Q: What does HSE06 ΔSCF on r²SCAN geometries give for an O atom (neighbours Ga at 1.84 Å (which has 4 O), Ga at 1.90 Å (5 O), In at 2.13 Å (5 O)) in amorphous In-Ga oxide (In:Ga = 1:5) (defect-free, quenched sample 5) (remark: not checked against measurements; a learned potential made the glass)?
A: The core-level O 1s binding-energy shift (relative to its element's mean in the defect-free film) is 0.16 eV.

Q: What does LAK ΔSCF on r²SCAN geometries give for an O atom (neighbours In at 2.04 Å (which has 5 O), In at 2.12 Å (5 O), In at 2.27 Å (6 O); 3.03 Å from the defect) at an O vacancy (charge +2; the missing O was bonded to 4 In; nearest metals In at 2.6 Å, In at 2.7 Å, In at 2.7 Å, In at 2.8 Å and Zn at 3.4 Å) in amorphous InZnO_x (In/Zn = 1/1) (remark: not checked against measurements; a learned potential made the glass; includes a lasting rearrangement of the glass; without the cell's charged background, about 0.2 eV higher per unit of positive charge)?
A: The core-level O 1s binding-energy shift (relative to its element's mean in the defect-free film) is 0.25 eV.

Q: What does HSE06 ΔSCF give for an O atom (bonded to 4 Hf at 2.17 to 2.24 Å; 3.1 Å from the defect's centre; 2.6 Å into the monoclinic HfO2 from the interface) at an O vacancy (charge -1; spin moment 1 μB; 0.8 Å into the monoclinic HfO2 from the interface) in a stack of monoclinic HfO2(001) on amorphous SiO2 (remark: atoms' shifts narrowly missed their lab check; one small model of the interface; the mean of any spin-split line)?
A: The core-level O 1s binding-energy shift (relative to the same atom without the defect) is -0.29 eV.

Q: What does r²SCAN ΔSCF give for C on O's site next to Ta on Hf's site in HfZrO4 (Pc) (polar orthorhombic phase, Hf and Zr in alternate (001) planes, charge +3, on the O site with 2 Hf at 2.04 to 2.13 Å and 1 Zr at 2.17 Å, atom: O with 1 C at 1.51 Å, 1 Ta at 2.05 Å, 1 Zr at 2.35 Å and 1 Hf at 2.65 Å, 1.5 Å from the defect) (remark: such values missed their lab check)?
A: The core-level O 1s binding-energy shift (relative to the same site in the perfect crystal) is 2.21 eV, the core-level O 1s binding-energy shift (relative to the mean over O's sites in the perfect crystal) is 1.99 eV, the initial-state part of the O 1s shift (relative to the same site in the perfect crystal) is 2.33 eV and the final-state (screening) part of the O 1s shift (relative to the same site in the perfect crystal) is -0.12 eV.

Q: What does HSE06 ΔSCF on r²SCAN geometries give for an O atom (neighbours Ga at 1.87 Å (which has 4 O), Zn at 2.03 Å (4 O), In at 2.19 Å (4 O); 2.61 Å from the defect) at interstitial H (charge -1; as H on metal; nearest metals Ga at 1.6 Å, In at 1.9 Å, Ga at 2.9 Å, In at 3.3 Å and Ga at 3.4 Å) in In-Ga-Zn oxide (amorphous, 2:3:1 metal atomic ratio) (remark: not checked against measurements; a learned potential made the glass; usually not the lowest form at this charge; includes a lasting rearrangement of the glass; without the cell's charged background, about 0.2 eV higher per unit of positive charge)?
A: The core-level O 1s binding-energy shift (relative to its element's mean in the defect-free film) is -0.46 eV.

Q: What does r²SCAN ΔSCF give for an O atom (neighbours Zn at 1.87 Å (which has 4 O), Zn at 1.89 Å (4 O), In at 2.02 Å (6 O); 2.35 Å from the defect) at an O vacancy holding two H (charge 0; as two H on metals; the missing O was bonded to 2 In and 2 Zn; nearest metals Zn at 2.1 Å, Zn at 2.1 Å, In at 2.2 Å, In at 2.8 Å and Zn at 3.2 Å) in amorphous InZnO_x (In/Zn = 1/5) (remark: not checked against measurements; a learned potential made the glass)?
A: The core-level O 1s binding-energy shift (relative to its element's mean in the defect-free film) is -0.82 eV.

Task: estimate the HSE06 ΔSCF on r²SCAN+rVV10 geometries result for an O atom (in O2; bonded to O, and to Ge of the surface; one of 2 alike) of reacted O2 (inserted into a surface Ge-Ge bond) on Ge(100)-(2×1):H with H–Ge–Ge–H dimers (coverage 0.78 per nm²) (remark: not checked against measurements; other products may be lower; less sure, as electrons probably drifted into a level that the hole pulls down).
Answer: core-level O 1s binding-energy shift (relative to O bonded to 2 H in gaseous H2O) -3.94 eV

Task: estimate the LAK ΔSCF on r²SCAN geometries result for an O atom (neighbours Ga at 1.95 Å (which has 3 O), Zn at 1.96 Å (4 O), Ga at 1.96 Å (5 O), Zn at 2.07 Å (4 O); 3.03 Å from the defect) at an O vacancy with one H 2.8 Å away (charge -1; as H on metal; the missing O was bonded to 1 Ga and 2 Zn; the metals nearest to the vacant site are Zn at 1.5 Å, Ga at 1.6 Å, Zn at 1.9 Å, Zn at 3.2 Å and Zn at 3.5 Å) in amorphous GaZnO_x (Ga/Zn = 1/5) (remark: not checked against measurements; a learned potential made the glass; metals trap two of the electrons, and in HSE06 such forms are almost never as stable as charge +1; without the cell's charged background, about 0.2 eV higher per unit of positive charge).
Answer: core-level O 1s binding-energy shift (relative to its element's mean in the defect-free film) 0.40 eV